Simulation summary

reaction Ru(cymene)(chd)* → Ru(cyclo[CH2CHCHCHCHCH])(cymene)* + H* on Ru(10-15) precovered with 5.9 O per nm², 1.69 nm² cell, chd: 1,3-cyclohexadiene, cymene: p-cymene
functional: r²SCAN+rVV10//rev-vdW-DF2
remark: the same calculation in rev-vdW-DF2 missed its lab check on clean surfaces' barriers; the barrier may be far too high, as the path may not begin at the reactant's lowest pose; the layer rearranges into a higher form than its reference, and a lower one may exist; the search may have missed a lower arrangement of the layer
TS energy vs. gas-phase reactant: -2.95 eV